DFT results

rev-vdW-DF2 predicts that a single Ti adatom on monolayer h-BN (without surface reaction) (remark: the same calculation in r2SCAN+rVV10 missed its lab check) has an adatom adsorption energy vs. free atom, sign chosen so that positive means bound of 0.93 eV.

HSE06 on r2SCAN geometries predicts that an O atom (bonded to 2 In and 1 Ga at 1.84 to 2.41 Å) in low-density amorphous structure of InGaZnO<sub>4</sub> at 4.75 grams per cubic centimetre (defect-free quenched configuration #2) (remark: such values missed their lab check; a learned potential made the glass) has a ¹⁷O quadrupole coupling C_Q (eQV_zz/h) of -4.83 MHz.

HSE06 on r2SCAN geometries predicts that an O atom (bonded to 1 In, 1 Ga and 1 Zn at 1.82 to 2.09 Å) in amorphous indium gallium zinc oxide with an atomic ratio of In:Ga:Zn = 1:1:2 (defect-free quenched configuration #6) (remark: such values missed their lab check; a learned potential made the glass) has a ¹⁷O quadrupole coupling C_Q (eQV_zz/h) of 4.87 MHz.

r2SCAN+rVV10 gives the reaction O-H* + MoO2Cl2 → O-MoO2Cl* + HCl (first ligand exchange) on Ge(100)-(2×1) with one OH and one H per dimer, all OH on the same side of the dimer row (in-plane supercell area 1.28 nm²) a TS distance between the H and Cl atoms that become bonded of 1.42 Å, a TS distance between the Mo and O atoms that become bonded of 1.97 Å, a transition-state interatomic distance of the O–H bond broken in the reaction of 1.38 Å, a transition-state interatomic distance of the Mo–Cl bond broken in the reaction of 2.86 Å and a lower bound on the imaginary mode frequency at the first-order saddle point of 304 1/cm.

PBEsol on r2SCAN+rVV10 geometries predicts that anatase TiO<sub>2</sub>:Hf (1 Hf_Ti per 8 f.u.) ((101) film at +2% biaxial strain, space group P1, the ideal anatase cell's axes) (remark: not checked against measurements) has a mean Born dynamical charge of oxygen in the a direction of -3.26 e, a bb component of the Born effective charge tensor averaged over O sites of -3.04 e and a mean Z*<sub>cc</sub>(O) of -2.78 e.

r2SCAN+rVV10 gives RuO4 adsorbed on a full inhibitor layer of 1,3-dimethylimidazol-2-ylidene (bound by IMe → C5H7N2* + ½ H2; 3.8 per nm²) on bare (0001) face of ruthenium (in-plane cell area 1.57 nm²) (remark: not checked against measurements; the adsorbed precursor is ionized, so this holds only at about one per cell) an adsorption energy of the intact molecule, negative when bound of -2.19 eV.

rev-vdW-DF2//r2SCAN+rVV10 predicts that Hf(NO3)4 adsorbed on Cu<sub>2</sub>O(100) surface bearing 5.6 bridging OH groups per nm², representing the native oxide of copper (in-plane cell area 1.43 nm²) (remark: not checked against measurements) has an adsorption energy of the intact molecule, negative when bound of -1.43 eV.

transition-state theory on HSE06-D3(BJ)//r2SCAN+rVV10 predicts that the etch step CH3Cl(g) → CH3 (on 1 O) + Cl (on 2 Hf) (CH3Cl breaking its C-Cl bond) on pristine monoclinic HfO<sub>2</sub>(001) (1.06 nm² slab cell) (remark: not checked against measurements; the surface is metastable, as it has a lower form) has a log10 of the gas-surface reaction rate per open site in s⁻¹ at 1 Torr and 250 °C, gas phase as the initial state of -8.1, a log10 of the gas-surface reaction rate per open site in s⁻¹ at 1 Torr and 600 °C, gas phase as the initial state of -3.8, a log10 of the unimolecular rate constant in s⁻¹ at 25 °C, adsorbed state to transition state of -18.8, a log10 of the unimolecular rate constant in s⁻¹ at 250 °C, adsorbed state to transition state of -5.3 and a log10 of the unimolecular rate constant in s⁻¹ at 600 °C, adsorbed state to transition state of 1.9.

HSE06 ΔSCF predicts that an N atom (bonded to 3 Ga at 1.93 to 1.97 Å and 1 Al at 1.98 Å; 3.5 Å from the defect's centre; 0.8 Å into the GaN from the interface at the N face (000-1) of GaN) at interstitial H (charge +1; 2.3 Å into the GaN from the interface at the N face (000-1) of GaN) in a stack of (0001) GaN capped with Al<sub>2</sub>O<sub>3</sub> (remark: atoms' shifts narrowly missed their lab check; one small model of the interface; the glass has partly ordered) has a N 1s CLS vs. the mean BE in the defect-free GaN interior of 0.43 eV.

r2SCAN+rVV10 gives the band of the bend of OH bonded to two Al (the 3rd highest in wavenumber of 5 such; 4 modes per cell) at the reacting site after the step O-H* + MoCl5 → O-MoCl4* + HCl on (0001)-oriented α-Al<sub>2</sub>O<sub>3</sub> with a hydroxylated surface (15.3 bridging OH sites/nm²) (1.4 nm² per periodic cell) (remark: not checked against measurements; the product may have lower forms) a per-cell infrared absorption intensity for light polarized normal to the surface of 81 km/mol.

LDA gives r-TiO<sub>2</sub> (rutile phase) ((101) film at +1% biaxial strain, space group P21/c, the ideal rutile cell's axes) (remark: the same calculation in PBEsol on the r2SCAN+rVV10 structure missed its lab check) an optical dielectric constant along the a axis of 7.35, an electronic dielectric constant ε<sub>∞</sub> along b of 7.39 and a high-frequency relative permittivity parallel to the c axis of 8.94.

PBE0-D3(BJ)//ωB97X-D3(BJ) gives the electron-induced loss of a singly charged oxygen cation from gas-phase TeO<sub>2</sub> leaving neutral TeO and 2 free electrons (remark: not checked against measurements) a thermochemical threshold at 0 K of 17.34 eV.

RPBE//r2SCAN+rVV10 predicts that the reaction Ni* + F* + SiCl4(g) → NiCl* + SiFCl3(g) at a top Ni atom (originally bonded to 5 F) on (110)-oriented NiF<sub>2</sub> surface (1.20 nm² slab cell) (remark: not checked against measurements; a state may be metastable) has a reaction energy of ligand uptake of -0.29 eV.

r2SCAN predicts that tellurium on the silver sublattice at the γ<sub>us</sub> configuration for (111) slip by 1/6[11-2] in Ag [No. 225] (remark: not checked against measurements) has a segregation energy at the site closest to the fault plane (negative = bound) of -0.121 eV and a change in fault energy per 1% of sites, estimated for a dilute random solid solution of -4.3 mJ/m².

r2SCAN+rVV10 gives the etch step F2(g) → F (on a further Si and a further Si) + F (on the site's neighbour Si), with the surface's Si-Si parted (the first reaction of F2 near the C-Si back bond of (*Si)2(*SiF)CF; C in place of the reacting Si atom) on Si(100)-(2×1):F with one F per dimer atom (A<sub>cell</sub> = 1.18 nm²) (remark: this method missed its lab check on barriers; another bond may react more easily) an activation barrier relative to the adsorbed reactants of 0.06 eV, a ΔE‡ measured from the separated reactants of -0.11 eV, a reverse barrier of 6.04 eV and an overall activation energy (maximum energy increase from any state to any subsequent state) of 0.06 eV.

PBE0-D3(BJ)/SMD//B3LYP-D4 with no outer waters predicts that the displacement of 2 H<sub>2</sub>O from aqueous [Ga(H<sub>2</sub>O)<sub>6</sub>]³⁺ by one C<sub>3</sub>H<sub>6</sub>NO<sub>3</sub>⁻ anion to form [Ga(C<sub>3</sub>H<sub>6</sub>NO<sub>3</sub>)(H<sub>2</sub>O)<sub>4</sub>]²⁺ (ligand, in any protonation state: L-serinate) (remark: the same calculation in ωB97M-V/SMD missed its lab check; the method's mean absolute error on like measurements is 8.8 log units) has a log K for binding at 25 °C of 23.3.

r2SCAN ΔSCF on r2SCAN+rVV10 geometries predicts that a C atom (in C2H5; bonded to 3 H and C) of reacted AlEt3 (split into C4H10Al (on O) and C2H5 (on Si)) on surface of dried amorphous SiO<sub>2</sub>, with exposed Si atoms under strain and 1.4 free OH per square nanometre (adsorption density 0.69 nm⁻²) (remark: its lab check passed, but had no case like this; one small patch, and a learned potential made the glass; the surface is metastable, as it has a lower form; other products may be lower) has a binding energy E<sub>b</sub> of the carbon 1s level with respect to the vacuum level of the surface without adsorbates (calibrated to one measured line) of 290.63 eV.

r2SCAN with HSE06 band edges gives interstitial Ta (Ta<sub>i</sub>) in tetragonal O<sub>2</sub>Zr (remark: a lower state may be missing; an unsure finite-size correction) a ZPL position for hole capture by a center of charge +3 of 3.31 eV, a Franck-Condon shift d<sub>FC</sub> for capture of a hole by a center of charge +3 of 0.64 eV, a ⟨ħω⟩ (h⁺ capture, initial q = +3) of 62 meV, a lower-bound Huang-Rhys factor for capture of a hole by the defect with charge +3 of 10.3, a classical NMP hole-capture barrier (initial charge state +3) of 2.77 eV and an emission bandwidth at 300 K for hole capture by a center of charge +3 of 0.52 eV.

r2SCAN predicts that an O atom (bonded to 3 Zn; to 4 Zn without the defect; 2.41 Å from the defect) at an O vacancy holding one H (charge +1; as H on metal; the missing O was bonded to 2 Ga and 1 Zn; nearest metals Ga at 1.7 Å, Zn at 2.9 Å, Ga at 3.0 Å, Zn at 3.4 Å and Zn at 3.4 Å) in amorphous Ga-Zn mixed oxide with a molar Ga-to-Zn ratio of 1:2 (remark: not checked against measurements; a learned potential made the glass; without the cell's charged background, about 0.2 eV higher per unit of positive charge; with the core hole its sign may differ) has an O 1s binding energy shift without final-state effects, relative to the O average in the defect-free film of 0.17 eV and an initial-state O 1s core-level shift (CLS) from the same atom's binding energy in the pristine structure of 0.13 eV.

r2SCAN + transition-state theory with r2SCAN vibrations gives Hf<sub>2</sub>Si [No. 140] (ideal stoichiometry) (remark: this method missed its lab check on diffusion in compounds; a lower path may exist) an Arrhenius activation energy of the basal-plane mass-transport diffusion coefficient of complete formula units (not a tracer coefficient) at 300 °C of 6.31 eV, a common logarithm of the basal-plane net-transport diffusivity (not the tracer value) of whole formula units in cm²/s at 100 °C of -84.1, a common logarithm of the basal-plane net-transport diffusivity (not the tracer value) of whole formula units in cm²/s at 300 °C of -54.4, a common logarithm of the basal-plane net-transport diffusivity (not the tracer value) of whole formula units in cm²/s at 400 °C of -46.1, a basal-plane Arrhenius prefactor of the formula-unit diffusivity for net mass transport, non-tracer of 10 cm²/s and a basal-plane activation volume for net diffusive transport of whole formula units (not tracer diffusion) of 0.63 atomic volumes.

PBE0-D3(BJ) gives the gas-phase reaction ZnH(iBu) → ZnH + iBu (remark: the same calculation in ωB97M-V missed its lab check) a BDE at 298 K of 277.0 kJ mol⁻¹ and a reaction entropy ΔS<sub>r</sub> (298 K, 1 bar) of 166 J/(mol K).

r2SCAN+rVV10 gives the reaction Si-O + NH3 → Si-NH2 + H-O of one molecule with one Si-O bond in borophosphosilicate glass with three B and two P to 14 Si (modelled as Si28B6P4O75) (at one 1.63 Å bond picked for a low transition state, with the attacked Si bonded to 4 O, and the leaving O to 1 P and 1 Si at an angle of 151° to the bond) (remark: not checked against measurements; the glass is a bond-switching model) a relative energy ΔE of the reactant complex (free gas + empty glass = 0) of -0.54 eV.

r2SCAN-D4/SMD//B3LYP-D4 with no outer waters and a literature proton hydration energy predicts that the aqueous-phase deprotonation [In(C<sub>6</sub>H<sub>5</sub>O<sub>2</sub>)(H<sub>2</sub>O)<sub>5</sub>]²⁺ → [In(C<sub>6</sub>H<sub>4</sub>O<sub>2</sub>)(H<sub>2</sub>O)<sub>4</sub>]⁺ + H⁺ + H<sub>2</sub>O (ligand, in any protonation state: catecholate) (remark: the same calculation in ωB97M-V/SMD missed its lab check; the method's mean absolute error on like measurements is 4.0 log units) has a dissociation constant (pKa, 25 °C) of -3.5.

rev-vdW-DF2 predicts that the surface reaction Si<sub>2</sub>H<sub>6</sub>_ads → SiH<sub>3</sub>SiH<sub>2</sub>_ads + H_ads on Mo(110) with 10.7 × 10¹⁴ cm⁻² of preadsorbed O (slab cell with a surface area of 1.12 nm²) (remark: this method missed its lab check on clean surfaces' barriers; the layer rearranges into a lower form than its reference; the layer rearranges into a higher form than its reference, and a lower one may exist; an adsorbed state may be short-lived; the layer has a lower arrangement that the search missed; the barrier may be too low, as DFT didn't follow the whole path) has an activation energy of the reverse reaction from the separately adsorbed products of 1.54 eV.

HSE06 predicts that Sb incorporated on the Se sublattice (Sb<sub>Se</sub>) in cristobalite-like GeSe<sub>2</sub> [No. 122] has a r<sub>min</sub>(Sb–Ge), charge state q = +1 of 2.68 Å, a Sb off-site displacement, q = +1 of 0.93 Å, a r<sub>min</sub>(Sb–Ge), charge state q = 0 of 2.61 Å, a Sb off-site displacement, q = 0 of 0.47 Å, a r<sub>min</sub>(Sb–Ge), charge state q = -1 of 2.54 Å and a Sb off-site displacement, q = -1 of 0.37 Å.

r2SCAN gives La on Hf's site in a stack of amorphous HfO2 between Ru(0001) electrodes (2.6 Å from the electrode's outer plane at interface 1, at a site bonded to 5 O + 3 Ru, 10.5×10¹³ per cm²) (remark: one site in one model; includes a wider rearrangement of the stack; not checked against measurements) a ΔE<sub>f</sub> at the electrode Fermi energy (reference states: dhcp-La, hcp-Hf) of -0.31 eV.

B2GP-PLYP-D3(BJ)//ωB97X-D3(BJ) predicts that gaseous InMe2(NMe2) (name: (dimethylamido)dimethylindium) (remark: not checked against measurements) has a VIE of 7.47 eV, an IE_ad of 6.95 eV, an adiabatic electron affinity of 0.26 eV and a vertical electron detachment energy of the anion of 1.00 eV.

DLPNO-CCSD(T)/CBS//B3LYP-D4 plus ωB97M-V/SMD solvation predicts that the aqueous reaction H4O6Si4 (SMILES O1[SiH]2O[SiH]3O[SiH]1O[SiH](O2)O3) + H3PO4 → H7O10PSi4 (SMILES O=P(O)(O)O[SiH]1O[SiH]2O[SiH](O)O[SiH](O2)O1) (pure water as a continuum only, non-dissociated solutes at 1 mol/L) (remark: checked against only a few measurements) has a change in Gibbs energy on reaction at 25 °C of -54.2 kJ mol⁻¹.

harmonic transition-state theory on rev-vdW-DF2 predicts that the reaction Mo(HF)(NH)F5* → Mo(NH)F5* + HF* on Mo/N-terminated β-Mo2N(001) (remark: this method missed its lab check on barriers; only an estimate, as no saddle converged) has a 300 °C reverse rate constant per site at unit coverages, log10(k/s⁻¹) of 9.4.

ωB97M-V/SMD//B3LYP-D4 gives the first intermediate in the aqueous cleavage of the B-O bond of BF2-OSi(OH)3 (a cluster model of borosilicate glass) by H3PO4 (3 further explicit waters, etchant at 1 mol/L, associative path; at this point: adduct) a WBI(B–O_leaving) of 0.81, an IAO charge on the central B atom of 1.00 e and an IAO atomic charge on the departing O atom of -0.92 e.

r2SCAN+rVV10 on rescaled rev-vdW-DF2 geometries gives Cu_Si in ZrSi<sub>2</sub>(021) (Si-terminated, top-plane site) (axes c < a < b) (remark: the same calculation in rev-vdW-DF2 missed its lab check on pure metals) a substitution energy E<sub>sub</sub> (Cu on the Si site, elemental solid reference states) of 1.29 eV.

r2SCAN+rVV10 predicts that Cl<sub>2</sub>(ads) on clean Co(0001) (coverage 1.19 per nm², reacted: split into 2 × Cl (on Co), 1 Cl-Cl bond opened) has a shortest Cl_ads–Co_surf bond distance of 2.32 Å.